Calculated properties

## cubic Y2O3 (space group Ia-3), O vacancy
hybrid DFT (HSE06) results
E_ZPL (hole capture, initial charge +1): 3.09 eV
relaxation energy E_rel (hole capture, initial charge +1): 1.05 eV
mean phonon energy of the q → q + 1 hole-capture transition with q = +1: 50 meV
lower bound on the Huang–Rhys factor S for hole capture in charge state +1: 21.0
ΔEb (classical, nonradiative hole capture, q = +1): 0.99 eV
PL band maximum ħω_max for radiative capture of a VBM hole in charge state +1: 2.04 eV